DFT results

| Formula | Symmetry | System | Theory | Remark | Result |
|---|---|---|---|---|---|
| NbPt2 | - | (110) thin film, about 10 Å thick, with Hf for the outermost Nb | GAM | - | density of states within about 0.2 eV of the Fermi level 0.559 states/eV per atom |
| MnCoPtGa(110) surface | No. 216 | 4.2 Å film | DFT-PBEsol | - | density of states within about 0.2 eV of the Fermi level 0.768 states/eV per atom; spin polarisation near the Fermi level -25.66 %; largest spin moment on one atom 3.687 μB |
| Nb2WMo6(110) surface | No. 12 | 8.4 Å film | r2SCAN+SOC | - | density of states within about 0.2 eV of the Fermi level 0.829 states/eV per atom |
| La2Cu2O5 | C2/m | (100) surface, 6.1 Å film | OFR2 | - | density of states within about 0.2 eV of the Fermi level 0.279 states/eV per atom |
| Sc6SeS5 | C2/m | (010) surface, 5.5 Å film | DFT-PBEsol | - | density of states within about 0.2 eV of the Fermi level 0.637 states/eV per atom |
| WPtAu | No. 129 | - | DFT-HSE06 | - | density of states within about 0.2 eV of the Fermi level 0.354 states/eV per atom |
| RbCuF3 | - | (100) thin film, about 12 Å thick | DFT (LDA) | - | density of states within about 0.2 eV of the Fermi level 0.250 states/eV per atom |
| AgCu2Al(110) surface | No. 99 | 8.7 Å film | GAM | - | density of states within about 0.2 eV of the Fermi level 0.357 states/eV per atom |
| V2WB6(10-10) surface | No. 191 | 18.1 Å film | DFT (LDA) | - | density of states within about 0.2 eV of the Fermi level 0.459 states/eV per atom |
| SrCa3Zn2 | P4mm | (110) surface, 10.5 Å film | optPBE-vdW | doubtful | density of states within about 0.2 eV of the Fermi level 1.041 states/eV per atom |
| Nb2Pd | No. 69 | - | HISS+SOC | - | density of states within about 0.2 eV of the Fermi level 0.566 states/eV per atom; mean Fermi velocity 6.170 10⁵ m/s |
| PrCu2Ge2(100) surface | No. 139 | 4.1 Å film | DFT-PBEsol | - | density of states within about 0.2 eV of the Fermi level 1.739 states/eV per atom; spin polarisation near the Fermi level 74.03 %; largest spin moment on one atom 2.092 μB |
| Ti2NbIn(110) surface | No. 225 | 6.9 Å film | DFT-r2SCAN | - | density of states within about 0.2 eV of the Fermi level 1.384 states/eV per atom |
| IrCo2Al | P4/mmm | (110) surface, 7.4 Å film | DFT-PBEsol | doubtful | density of states within about 0.2 eV of the Fermi level 1.296 states/eV per atom |
| AuAg6Zn2 | No. 12 | - | DFT-r2SCAN | doubtful | density of states within about 0.2 eV of the Fermi level 0.230 states/eV per atom |
| Hf4TiN5 | I4/m | (110) surface, 10.0 Å film | DFT-PBEsol | - | density of states within about 0.2 eV of the Fermi level 0.411 states/eV per atom |